DFT results

crystal	symmetry	functional	remark	result
neodymium indium oxide (NdInO₃)	Pnma, no. 62	r2SCAN	4f moments left out	net magnetic moment 0.00 μB/atom
CaBC	P-6m2	PBEsol	-	volume 10.1 Å³/atom
thallium copper hafnium sulfide (TlCuHfS₃)	Cmcm, no. 63	r2SCAN+rVV10	-	net magnetic moment 0.00 μB/atom
intermetallic CoRh₂Zn	I-4m2, no. 119	r2SCAN	the magnetic order is undecided	largest atomic moment 2.13 μB; magnetisation 0.70 T; size of the spin polarisation at Fermi level 45 %; lead of parallel spins over the best other order 4 meV per magnetic atom
Zr(HPO₃)₂	P-3m1, no. 164	perturbation theory for the Raman spectrum (r2SCAN, on vdW-DF3-opt2's modes)	-	scattering efficiency of the strongest Raman line between 700 and 1400 cm⁻¹ 226.6 10⁻⁹ per cm and steradian; share of the strongest Raman line between 700 and 1400 cm⁻¹ in the area of all above 50 cm⁻¹, longitudinal ones aside 41 %; scattering efficiency of all the Raman lines between 700 and 1400 cm⁻¹, longitudinal ones aside 281.9 10⁻⁹ per cm and steradian
IrAsSe	Pmn2₁, no. 31	r2SCAN with spin-orbit coupling	-	band gap with spin-orbit coupling in r2SCAN 0.59 eV
cesium calcium magnesium fluoride (Cs₄CaMg₃F₁₂)	R-3m, no. 166	r2SCAN	-	density 4.32 g/cm³; energy above competing phases -11 meV/atom; cohesive energy 4.60 eV/atom
Li3RhAl2	P3m1	r2SCAN	-	formation energy -0.39 eV/atom
Li2ZnTeS	P3m1	r2SCAN	-	computed band gap 2.40 eV
CsTeSe3	P21/c	r2SCAN+rVV10	-	density 4.92 g/cm³; energy above competing phases 81 meV/atom; cohesive energy 2.77 eV/atom
intermetallic Sr₂Mg₃Al	P6₃/mmc, no. 194	r2SCAN	-	width of the hyperbolic range of photon energy 0.00 eV; chroma C* 4; lightness L* 83; redness a* 1; yellowness b* -4; least plasma energy over polarisations 2.79 eV
TlI3	C2/m	r2SCAN, of the electrons alone, at long wavelengths	-	birefringence 2.294; refractive index 3.025
thallium silver zirconium telluride (TlAgZrTe₃)	Cmc2₁, no. 36	r2SCAN, of the electrons alone, at long wavelengths	-	refractive index 3.726; birefringence 0.717
strontium copper arsenide (SrCu₂As₂)	I4/mmm, no. 139	r2SCAN	-	volume 18.9 Å³/atom
Ca2MgHg	Fm-3m	PBEsol	-	density 4.64 g/cm³; states at Fermi level 0.72 per eV per atom
magnesium vanadium iron silicide (MgVFe₄Si₂)	P4/mmm, no. 123	PBEsol, Reuss's bound at 300 K	-	Reuss bulk modulus at 300 K by PBEsol 217.7 GPa